an extra O atom in amorphous W36Si14N50, in one cell, at the most stable site, with nearby atoms Si 1.66, W 2.16, W 2.60, W 2.61 Å away, without zero-point energy / PBEsol on rescaled r²SCAN geometries (remark: not checked against measurements; a learned potential made the glass) / energy of solution per solute atom at the most favorable site with respect to gas-phase triplet O₂ -3.66 eV
homoepitaxial Mg adatom on Mg(0001) / r²SCAN+rVV10 (remark: this method missed its lab check on metal adatoms) / atomic adsorption energy with respect to the isolated atom (negative means binding) -0.839 eV
the gas-phase dissociation CoI(CO)2 → Co(CO)2 + I / PBE0-D3(BJ)//ωB97X-D3(BJ) (remark: not checked against measurements; the double hybrid and the other functionals disagree) / D_0 2.82 eV
MoHCp2 adsorbed on Si-terminated tetragonal MoSi2(112) / optB88-vdW//rev-vdW-DF2 (remark: the same calculation in rev-vdW-DF2 missed its lab check) / formation energy referenced to solid Mo and gas-phase CH₄ and H₂ 10.02 eV